Computed values

With PBE, we obtain for an atomically thin sheet of MoSSe₃Te₂W₂ (both in-plane lattice constants changed by -1.5%) a strain energy per atom of 6.386 meV atom⁻¹ and a mean normal membrane stress (tension positive) of -2.075 N/m.
With PBEsol, we obtain for rutile tin dioxide (space group P4₂/mnm, No. 136) (strained +3.6% in shear between [001] and [100]) a strain energy per atom of 4.398 meV atom⁻¹ and a stress in shear of 3.196 GPa.